Computed values

Formula, System, Method, Remark, Result
sulfur substituted for silicon at the (011) twin boundary in MnP-structured NiSi, 1.51 solutes per nm² of boundary, r²SCAN + Landauer transport, this method missed its lab check on pure metals' clean boundaries; may not be converged, increase in resistance-area product over the clean boundary -0.020 fΩ m²; RA 1.81 fΩ m²; average reflection probability R 50.5 %; G/A (Landauer) 0.2787 ×10¹⁵ S/m²
atomic F adsorbed on bare anatase TiO2(101), adsorbate density 0.86 nm^-2, r²SCAN+rVV10, not checked against measurements, E_ads (negative for stable adsorption) -1.91 eV; adsorption energy referenced to half a gas-phase F2 molecule -1.04 eV
amorphous In-Zn oxide (In:Zn = 1:3), "Zn atom (bonded to 3 O at 1.86 to 1.97 Å), defect-free, quenched sample 1", HSE06 on r²SCAN geometries, such values missed their lab check; a learned potential made the glass, electric quadrupole interaction constant C_Q(⁶⁷Zn) 56.1 MHz
surface reaction cyclo[CH(CH2CH3)CH2CH2CH2CH2](ads) → cyclo[C(CH2CH3)CH2CH2CH2CH2](ads) + H(ads) on Ir(111), -, harmonic transition-state theory on RPBE//rev-vdW-DF2, "further bonds break past the saddle; the reactant is unbound in this method, so this means little", log10 of the forward rate constant in s⁻¹ at 200 °C 6.4; log10 of the forward rate constant in s⁻¹ at 300 °C 7.5; log10 of the forward rate constant in s⁻¹ at 400 °C 8.3
single Ir atom on unsupported pristine monolayer hexagonal BN at 2% equibiaxial tensile strain, -, HSE06+rVV10 on r²SCAN+rVV10 geometries, the same calculation in r2SCAN+rVV10 missed its lab check, depth of the deepest binding site below the free-atom energy (positive if bound) 1.01 eV; saddle-point energy for permeation relative to the free atom 3.56 eV
Si3N4 glass, "one H2 molecule, guest in the most stable position of one cell, its centre 2.47 Å from the nearest atom of the empty glass, nearest guest–host pair H–Si at 2.44 Å", r²SCAN+rVV10, "not checked against measurements; a learned potential made the glass; for the intact gas, which may also react with the glass", "gas insertion energy E_ins (w.r.t. the free gas, negative for binding) -0.01 eV; vibrational zero-point contribution to the solution energy E_sol 0.12 eV"
gas-phase dissociative electron attachment e⁻ + Ti(MeCp)I3 → Ti(MeCp)I2⁻ + I, -, PBE0-D3(BJ)//ωB97X-D3(BJ), not checked against measurements, thermochemical onset at 0 K 0.42 eV
m-hafnium(IV) oxide, Mg dopant on a Hf site (MgHf), r²SCAN with HSE06 band edges, a further charge may be stable, most positive stable charge state 0.00 e; q_min (lowest stable charge state) -2 e